Calculated properties

AlIn2P3 in P6322 by SCAN (remark: doubtful: it includes the strain energy of another functional's geometry) -> ΔH_mix relative to AlP (P63/mmc) and InP (P63/mmc) 78.99 meV atom⁻¹